DFT results

LiNbIrIn (space group F-43m) was studied in PET-MAD-S 1.6+D3(BJ) (machine-learned potential), where its bulk modulus K equals 170 GPa.
Within PBEsol+D3, Ca3Se2Te (space group P-3m1) is found to have a theoretical electronic band gap of 1.3 eV.